Calculated properties

Within PET-OMat-S (machine-learned potential), ordered Sn0.5Ge0.5As2Te4 (space group C2/m) (remark: doubtful: it includes the strain energy of another functional's geometry) is found to have a heat of formation of -0.05 eV/atom.
Within DFT-PBEsol, Pt3Ni5 (space group R3m) is found to have a heat of formation of 0.04 eV/atom.